Crystal & System & Method & Remark & Result \\
\hline
carbon in place of oxygen plus added hydrogen close to where amorphous Al$_{2}$O$_{3}$ meets the (001) surface of bixbyite-phase In$_{2}$O$_{3}$ & 0.4 Å into the amorphous Al2O3 from interface 1 & r2SCAN & one site in one model; one charge is only metastable; the passivant doesn't stay bonded at the defect; includes a wider rearrangement of the stack; an unsure charge correction; the same calculation in HSE06 missed its lab check & ε(+5/-1) above E$_{V}$ of bixbyite In$_{2}$O$_{3}$ 1.85 eV \\
gas-phase abstraction Si(CH3)3(N(CH3)2) + CF3 → Si(CH3)3(N(CH2)(CH3)) + CHF3 & - & transition-state theory with Eckart tunneling on PW6B95-D3(BJ)//ωB97X-D3(BJ) & - & log₁₀ of the second-order rate constant (cm³ molecule⁻¹ s⁻¹) in the infinite-pressure limit at 100 °C -14.9; log₁₀ of the second-order rate constant (cm³ molecule⁻¹ s⁻¹) in the infinite-pressure limit at 200 °C -14.8; log₁₀ of the second-order rate constant (cm³ molecule⁻¹ s⁻¹) in the infinite-pressure limit at 300 °C -14.8; log₁₀ of the second-order rate constant (cm³ molecule⁻¹ s⁻¹) in the infinite-pressure limit at 400 °C -14.7 \\
Cl-terminated Si(100)-(2×1) (one Cl per dimer atom) & etch step ClF(g) → Cl (on the site's neighbour Si and a further Si) + F (on the site's own Si), with the surface's Si-Si parted, and Si-Cl formed (the first reaction of ClF near the Si-Si dimer bond of (*Si)2(*SiCl)SiCl), 1.18 nm² cell & r²SCAN+rVV10 & - & zero-point energy correction to the adsorption energy prior to reaction 0.02 eV \\
α-cristobalite SiO$_{2}$(101) with 4.9 NH$_{2}$ per 100 Å² & etch step (*O)SiF3 + HF(g) + H2O(g) → *OH + H2O(g) + SiF4(g) (HF breaking the last Si-O back bond, with H2O as the proton's relay; once the site has reacted with 2 HF), 1.63 nm² cell & HSE06-D3(BJ)//r²SCAN+rVV10 & not checked against measurements; the surface is metastable, as it has a lower form & ΔE$_{rxn}$ with reactants and products at infinite separation 0.20 eV; reaction energy from separated reactants to separated products at the most favorable site found 0.02 eV; energy of reaction from infinitely separated reactants to surface-bound products prior to desorption -0.65 eV \\
the reaction SiCl3CH2CHCH2* → SiCl2CH2CHCH2* + Cl* on Ni/Si-terminated NiSi(010) (axes b < a < c) & - & harmonic transition-state theory on RPBE//rev-vdW-DF2 & the saddle is mainly another motion than the bond's breaking & log10 of the forward rate coefficient in s⁻¹ at 200 °C 4.1; log10 of the forward rate coefficient in s⁻¹ at 300 °C 5.5; log10 of the forward rate coefficient in s⁻¹ at 400 °C 6.5; log10 k$_{b}$ (s⁻¹ per site, unit coverages) at 300 °C -0.8; log10 γ at 300 °C, γ = reaction probability per gas-surface collision -8.2 \\
the intermediate in the aqueous cleavage of the Si-C bond of Si(OH)3-CH3 (a cluster model of a low-k organosilicate) by OH⁻ & no further explicit waters, etchant at 1 mol/L, associative path; at this point: adduct & ωB97M-V/SMD//B3LYP-D4 & - & Si(central)–C(leaving) Wiberg index 0.72; charge of the central Si in Knizia's intrinsic atomic orbital scheme 1.78 e; partial charge on the leaving carbon from intrinsic atomic orbital analysis -0.94 e \\
isolated (110)-oriented GaN slab with 10 cation planes, cut from the F-43m zinc blende structure & indexed on a 4.5 × 4.5 × 4.5 Å cell, 2×2 cell, with 3 HF taken up on each face per 57 Å² cell & one-shot HSE06 on r²SCAN+rVV10 orbitals and geometries & this method missed its lab check; sensitive to the arrangement of H; the k-mesh can miss a band edge & ionisation energy I from bulk E$_{v}$ (mean of top and bottom faces) 7.99 eV \\
MoSSe homobilayer with atomic sequence Se-Mo-S-S-Mo-Se from the bottom, on the sliding pathway from AbA BcB to AbA CaC & under a vertical pressure of 2 GPa, sites lettered from the bottom, anions in capitals & optB86b-vdW & not checked against measurements; sensitive to the choice of valence shells & shear domain-wall energy per unit length in the FK model 1.239 eV/nm; tensile domain wall energy (Frenkel-Kontorova model) 1.989 eV/nm; domain wall width w$_{tensile}$ (FK model) 4.61 nm \\